Calculated properties

Within HSE06 + one-dimensional multiphonon theory, the Ge_{Al}–V_{N} complex in wurtzite aluminum nitride (overall spin moment 0 μB when the defect charge is +2, 1 μB when it is +1) (remark: from an extrapolated curve; other routes probably dominate; such values missed their lab check badly, and real capture can be far faster) is found to have a direct multiphonon capture cross-section at 300 K (electron capture at charge +2) of 1.2e-19 cm², a direct multiphonon capture cross-section at 150 K (electron capture at charge +2) of 3.4e-20 cm², a direct multiphonon capture cross-section at 450 K (electron capture at charge +2) of 5.5e-19 cm², a direct multiphonon capture coefficient at 300 K (electron capture at charge +2) of 2.6e-12 cm³/s and an activation energy of the capture cross-section near 300 K (electron capture at charge +2) of 0.08 eV.